Computed values

According to r2SCAN, cubic B1 Ni6 Y2 (Fm-3m) has a computed energy band gap of 0.0 eV.
According to HSE06, orthorhombic Bi1 Nb5(100) surface (Cmmm) (4.6 Å slab) has a computed energy band gap of 0.0 eV.
According to GW (G₀W₀@r2SCAN), the (11-20) surface of MgPbSnSe3 (P3m1) (6.2 Å film) has a computed energy band gap of 1.5 eV.
According to r2SCAN, tetragonal Br5 Cl1 Cs2 Ti1(100) surface (I4mm) (3.7 Å slab) has a computed energy band gap of 2.0 eV.